| Compound | Space group | Case | Theory | Remark | Result |
|---|---|---|---|---|---|
| 3-layer stack of H-MoTe2 in AbA BcB CbC stacking | - | stacking listed bottom to top, anions in uppercase | r2SCAN+rVV10 | not checked against measurements | interlayer binding energy (per interface) 21.96 meV/Å²; electrostatic potential step (vacuum above minus below) -52.4 mV; out-of-plane 2D polarization (positive upward) -0.464 pC/m |
| 5-layer stack of BN in Ab Bc Ca Ab Ca stacking | - | stacking listed bottom to top, anions in uppercase | r2SCAN+rVV10 | - | lattice constant (fixed at the lone layer's) 2.498 Å; electrostatic potential step (vacuum above minus below) 248.5 mV; out-of-plane 2D polarization (positive upward) 2.200 pC/m |
| amorphous In-Ga-Zn oxide (In:Ga:Zn = 4:2:3) | - | O atom (bonded to 2 In and 2 Zn; 2.87 Å from the defect) at an O vacancy holding one H (charge -1; as H on metal; the missing O was bonded to 3 In and 1 Zn; nearest metals In at 1.9 Å, In at 2.2 Å, In at 2.2 Å, In at 2.4 Å and Zn at 2.9 Å) | r²SCAN | not checked against measurements; a learned potential made the glass; it may ionize in a larger cell; metals trap two of the electrons, and in HSE06 such forms are almost never as stable as charge +1; without the cell's charged background, about 0.2 eV higher per unit of positive charge; with the core hole its sign may differ | initial-state O 1s binding-energy shift (relative to its element's mean in the defect-free film) -0.42 eV; initial-state O 1s binding-energy shift (relative to the same atom without the defect) -0.15 eV |
| glassy SiO2 | - | reaction Si-O + HCl → Si-Cl + H-O of one molecule with one Si-O bond, transition state for one 1.62 Å Si–O bond chosen for a low TS energy, attacked Si bonded to 4 O, leaving O bonded to 2 Si with a bond angle of 128° | r2SCAN+rVV10 | a learned potential made the glass; the highest of 2 saddles; a higher saddle may lie on the way | Bader charge of the attacked Si 3.17 e; Bader charge of the leaving O -1.49 e; Bader charge of the molecule's Cl -0.73 e; Bader charge of the transferred H 0.68 e |
| amorphous Si3N4 with 4.3 × 10¹⁴ F/cm² and 4.3 × 10¹⁴ NH/cm² | - | etch step (*N)SiF3 + H2O(g) → *NH + SiF3(OH)(g) (H2O breaking the last Si-N back bond; once the site has reacted with 2 HF), Si site with initial Si-F bond lengths of 1.57, 1.57 and 1.58 Å and Si-N of 1.68 Å, cleavage of the 1.68 Å bond, 1.16 nm² surface cell | r2SCAN+rVV10 | not checked against measurements; one patch of a glass that a learned potential made; one site of one small amorphous model; the reference surface relaxed to a lower form; the surface is metastable, as it has a lower form | adsorption energy before reaction (negative if bound) -0.69 eV; reaction energy (from the separated reactants to the separated products, at the best site found) -0.07 eV |
| titanium disilicide | Fddd, No. 70 | interstitial helium (He_i), lowest-energy site, He coordinated by 1 Ti and 2 Si, host Si pushed off lattice sites | r²SCAN | rough, from a coarse k-mesh | relaxation volume 11.0 Å³ |
| c-silicon | - | copper at a substitutional site (Cu_Si), charge +1, spin 1, about C3v symmetry, nucleus: Si with 3 Si at 2.34 to 2.38 Å and 1 Cu at 2.35 Å, 2.35 Å from the atom with the most spin, mean of 3 alike | r2SCAN on HSE06 geometries | the ground state is unsure | net spin on the atom (in its Voronoi cell) 0.216 electrons |
| gaseous AsO2I | - | name: iododioxoarsenic | ωB97M-V without VV10//ωB97X-D3(BJ) | - | dipole moment 3.38 D |
| reaction W((CH3)3CN)2(N(CH3)2)* → W((CH3)3CN)(N(CH3)2)* + (CH3)3CN* on W(110) | - | - | RPBE//rev-vdW-DF2 | this method puts whole depositions too far uphill | reaction energy (each species adsorbed separately) -1.25 eV |
| InGaZnO4 | P2/m | Si on Ga's site next to Zn on Ga's site, Ga and Zn ordered in rows, charge +1, spin 1/2, about C1 symmetry, nucleus: Zn with 5 O at 1.95 to 2.17 Å, part of the defect, 2.15 Å from the atom with the most spin | r2SCAN on HSE06 geometries | the sign means little, as η is near 1 | quadrupole coupling eQVzz/h of ⁶⁷Zn 15.7 MHz |
| disilicon dinitride oxide | Cmc21, No. 36 | germanium-on-silicon substitution (Ge_Si), charge -1, spin 1/2, about C1 symmetry, nucleus: Si with 1 O at 1.61 Å and 3 N at 1.73 to 1.75 Å, 2.99 Å from the atom with the most spin | PBEsol on HSE06 geometries | this charge is never the stable one; the isotropic part lacks core polarization | isotropic ²⁹Si hyperfine coupling a 9.07 MHz; axial ²⁹Si hyperfine coupling b (A∥ = a + 2b) -1.05 MHz |
| an isolated pair of neutral Al and Os atoms | - | lowest electronic state found, head-on collision, by centre-of-mass energy | scalar-relativistic ωB97M-V | not checked against measurements; lacks spin-orbit coupling, which matters here | distance of closest approach (at 1 eV) 1.774 Å; distance of closest approach (at 3 eV) 1.690 Å; distance of closest approach (at 10 eV) 1.518 Å; distance of closest approach (at 30 eV) 1.293 Å; distance of closest approach (at 100 eV) 1.024 Å |
| ferroelectric Pca2_1 Hf0.5Zr0.5O2(001) film sandwiched between Mo(110) electrodes under short-circuit conditions | - | ordered-alloy slab of 8 cation planes, bcc Mo strained to fit the slab, abrupt single-domain approximation, all terminating cations at the upper interface exchanged for Y with 1/2 O taken out there for each, upward polarization with respect to cubic fluorite | RPBE on r2SCAN+rVV10 geometries | the same calculation in HSE06 missed its lab check | electron barrier (interface that the polarization points away from) 1.32 eV; electron barrier (interface that the polarization points toward) 0.77 eV; hole barrier (interface that the polarization points away from) 2.81 eV; hole barrier (interface that the polarization points toward) 3.36 eV |
| lithium niobate | R3c, No. 161 | LiNbO3 structure, sheared on the (0001) plane in the [1-100] direction, all other stresses zero | r²SCAN | - | volume change (at 15% shear strain) 3.6 %; volume change (at 15.8% shear strain) 4.0 %; volume change (at 16.6% shear strain) 4.7 %; volume change (at 17.5% shear strain) 5.3 % |
| CHCHCCO(ads) → CHCHC(ads) + CO(ads) on Ru(10-15) | - | - | optB88-vdW//rev-vdW-DF2 | not checked against measurements | reaction energy (each species adsorbed separately) -1.05 eV |
| reaction MoO2Cl2(g) + 3/2 HCHO(g) → Mo(s) + 3/2 CO2(g) + 2 HCl(g) + 1/2 H2O(g) | - | - | CCSD(T) with measured sublimation enthalpies | - | reaction enthalpy at 298 K -1.26 eV |